MnCa$_{2}$N$_{2}$ (C2/m, monoclinic); r²SCAN; NN Mn–N separation: 1.81 Å; NN Ca–N separation: 2.33 Å
Ga$_{3}$Pt$_{12}$Nb (P4/mmm, tetragonal); r²SCAN; Drude plasma energy ħΩ_p: 2.79 eV; v$_{F}$,rms: 3.07 ×10⁵ m/s; ρ$_{0λ}$ product: 21.1 ×10⁻¹⁶ Ω m²; ħω_p,min: 2.57 eV; largest principal value of ω$_{p}$: 2.90 eV; resistivity–mean free path product along the best axis: 19.5 ×10⁻¹⁶ Ω m²
VCuRb$_{2}$Cl$_{6}$ (P$\bar{3}$m1, trigonal); r2SCAN+U+rVV10; hole effective mass in the ab plane: 11 mₑ; c-axis hole mass m$_{h}$,c: 23 mₑ
Zr4Nb2In3C3 (C2/c); r²SCAN; Drude plasma energy ħΩ_p: 2.24 eV; v$_{F}$,rms: 2.75 ×10⁵ m/s; ρ$_{0λ}$ product: 31.0 ×10⁻¹⁶ Ω m²; ħω_p,min: 1.82 eV; largest principal value of ω$_{p}$: 2.51 eV; resistivity–mean free path product along the best axis: 26.3 ×10⁻¹⁶ Ω m²
K2BeCl4 (P21/m); r2SCAN+rVV10; E_above_hull: 0.0 meV/atom; cohesive energy E$_{c}$: 3.68 eV per atom; volumetric mass density: 2.17 g/cm3
ScCoGa4 (Cmcm); r²SCAN; maximum ρλ over the transport axes: 31.5 ×10⁻¹⁶ Ω m²
RhNbTa$_{2}$ (Ama2, orthorhombic); r²SCAN; interband ε$_{2}$ at 3 eV: 18; interband ε$_{2}$ at 5 eV: 11
Ac2PuH8 (Immm); r²SCAN; total magnetic moment per atom: 0.0 μ_B/atom
FeCuP$_{2}$O$_{7}$ (P1, triclinic); r2SCAN+U; modulus of rigidity (G): 46.6 GPa; modulus of elasticity: 123 GPa; Poisson coefficient: 0.32; volumetric mass density: 4.04 g/cm3; K: 98.5 GPa; universal anisotropic index: 1.8
ZnPtPd$_{6}$ (Fm$\bar{3}$m, cubic); r²SCAN; 450 nm reflectance: 60 %; 550 nm reflectance: 68 %; 633 nm reflectance: 74 %; 650 nm reflectance: 75 %
TlMnF4 (C2/c); r2SCAN+U shifted to the HSE06 gap; refractive index at 589 nm for light polarized at 7° to a: 1.79; RI at 589 nm (along b): 1.81; RI at 589 nm (close to the ab-plane normal): 1.83
Pt$_{2}$Ba$_{3}$ (R$\bar{3}$c, rhombohedral); r²SCAN; maximum ρλ over the transport axes: 50.9 ×10⁻¹⁶ Ω m²; spin polarization P of the electric current: -25 %